Computed values

- Tl2CuGeCl5 in Cmc2_1: r²SCAN+rVV10 Ge NQCC (absolute value) 34.4 MHz, position of the highest-frequency peak in the germanium NQR spectrum 5.72 MHz
- Sr2ScReO6 in P2_1/c: DFT-r2SCAN Sc NQCC (absolute value) 9.54 MHz, position of the highest-frequency peak in the scandium NQR spectrum 2.01 MHz, rhenium electric field gradient (Vzz) -15.3 ×10²¹ V/m², EFG asymmetry (Re) 0.07, Re NQCC (absolute value) 716 MHz, position of the highest-frequency peak in the rhenium NQR spectrum 215 MHz
- K2CeCu2S4 in C2/m: DFT-r2SCAN Cu NQCC (absolute value) 5.92 MHz, position of the highest-frequency peak in the copper NQR spectrum 3.33 MHz
- Hf2ZrTiN4 in P2/m: DFT-r2SCAN Ti NQCC (absolute value) 1.90 MHz, position of the highest-frequency peak in the titanium NQR spectrum 0.395 MHz
- C10H11CrNO2 in P2_1/m: r²SCAN+rVV10 Cr NQCC (absolute value) 10.6 MHz, position of the highest-frequency peak in the chromium NQR spectrum 5.46 MHz, oxygen electric field gradient (Vzz) -1.70 ×10²¹ V/m², EFG asymmetry (O) 0.13, O NQCC (absolute value) 1.05 MHz, position of the highest-frequency peak in the oxygen NQR spectrum 0.314 MHz
- Ca2BN2Cl in Pnma: DFT-r2SCAN Cl NQCC (absolute value) 3.41 MHz, position of the highest-frequency peak in the chlorine NQR spectrum 1.78 MHz
- Sc2TiMnSi2 in P-4m2: DFT-r2SCAN Ti NQCC (absolute value) 1.33 MHz, position of the highest-frequency peak in the titanium NQR spectrum 0.284 MHz, manganese electric field gradient (Vzz) 2.32 ×10²¹ V/m², EFG asymmetry (Mn) 0.00, Mn NQCC (absolute value) 18.5 MHz, position of the highest-frequency peak in the manganese NQR spectrum 5.55 MHz
- VW4Mo in C2/m: DFT-r2SCAN Mo NQCC (absolute value) 0.332 MHz, position of the highest-frequency peak in the molybdenum NQR spectrum 0.099 MHz
- SrCu5Ge2 in Immm: DFT-r2SCAN Ge NQCC (absolute value) 25.3 MHz, position of the highest-frequency peak in the germanium NQR spectrum 4.20 MHz
- RbZnNpS3 in Cmcm: r²SCAN+rVV10 Zn NQCC (absolute value) 15.0 MHz, position of the highest-frequency peak in the zinc NQR spectrum 4.47 MHz
- CaCoPt2Si2 in Cmmm: DFT-r2SCAN Co NQCC (absolute value) 38.3 MHz, position of the highest-frequency peak in the cobalt NQR spectrum 8.17 MHz, silicon electric field gradient (Vzz) -4.29 ×10²¹ V/m², EFG asymmetry (Si) 0.02
- NdCo2B2 in I4/mmm: DFT-r2SCAN B NQCC (absolute value) 0.922 MHz, position of the highest-frequency peak in the boron NQR spectrum 0.461 MHz